1. amorphous SiO2 with 4.1 OH per nm², C atom (in C4H10OSi; bonded to 2 H, C and Si) of the adsorbed product of the step O-H* + O-Si(nPr)(OMe)2* → (O)2Si(nPr)(OMe)* + MeOH (earlier: Si(nPr)(OMe)3 binds at O-H and loses OMe as MeOH), coverage 0.69 per nm²: r2SCAN ΔSCF on r2SCAN+rVV10 geometries (remark: not checked against measurements; one small patch, and a learned potential made the glass; the surface is metastable, as it has a lower form; the product may have lower forms) core-level C 1s binding-energy shift (relative to C bonded to 2 H, C and Si in gaseous Si(nPr)(OMe)3) 0.44 eV, initial-state part of the C 1s shift (relative to C bonded to 2 H, C and Si in gaseous Si(nPr)(OMe)3) 1.00 eV, final-state (screening) part of the C 1s shift (relative to C bonded to 2 H, C and Si in gaseous Si(nPr)(OMe)3) -0.56 eV